[r²SCAN+rVV10] polar Pca2_1 HfO2(001) slab between the N faces of two ZrN(111) electrodes shorted together, 8 cation planes thick, rock-salt ZrN strained to fit the film, abrupt single-domain model, polarization counted from cubic fluorite, at the interface that the polarization points toward (remark: not checked against measurements; the electrode is strained by up to 6.9%; an electrode reconstructed): area-normalised count of contacts from film hafnium to electrode zirconium = 22.9 per nm², shortest Hf(film)–Zr(electrode) distance = 3.08 Å, average Hf(film)–Zr(electrode) contact distance = 3.52 Å